β-ZrF₄ (1̄11) facet, ligand transfer F* + B(CH3)3 → CH3* + BF(CH3)2, which hands CH3 to a top Zr atom (originally bonded to 6 F), 1.80 nm² slab cell by r²SCAN+rVV10 -> carbon-zirconium distance in the transition-state geometry, for the bond that forms 2.30 angstrom, boron-fluorine distance in the transition-state geometry, for the bond that forms 1.43 angstrom, interatomic B-C distance in the activated complex (bond cleaved by the reaction) 2.39 angstrom, interatomic F-Zr distance in the activated complex (bond cleaved by the reaction) 2.19 angstrom, lower bound on ν‡, the imaginary frequency at the saddle point 142 cm⁻¹